DFT results

compound  system  theory  remark  ¹⁷O NMR quadrupolar coupling parameter C_Q [MHz]
amorphous Ga-Zn oxide (Ga:Zn = 1:5)  O atom (bonded to 1 Ga and 2 Zn; to 1 Ga and 3 Zn without the defect; 3.69 Å from the defect) at interstitial H (charge -1; as a hydroxyl; nearest metals Ga at 2.3 Å, Zn at 2.6 Å, Zn at 2.7 Å, Ga at 2.7 Å and Ga at 3.4 Å)  LAK on r²SCAN geometries  such values missed their lab check; a learned potential made the glass; metals trap two of the electrons, and in HSE06 such forms are almost never as stable as charge +1  3.91